Ba2PtCuSb2 (barium platinum copper antimonide) (space group P-6m2, #187) / r²SCAN / lattice constant a 4.570 Å / lattice constant c 9.836 Å / density 7.252 g/cm³ / mean distance to the nearest neighbour 2.954 Å / shortest distance from Cu to its first shell of neighbours 2.638 Å / longest distance from Cu to its first shell of neighbours 2.638 Å
Ca-Pd-Cu-Zn compound Ca4PdCuZn2 (space group P-6m2, #187) / r²SCAN+D3(BJ) / energy of formation -0.27 eV/atom
MgPd2Ag (space group P4/mmm) / GGA-PBEsol / elastic Debye temperature 304.0 K
Nb4TiC5 (niobium titanium carbide) (space group R-3m, #166) / GGA-PBEsol / density of states within about 0.2 eV of the Fermi level 0.301 states/eV per atom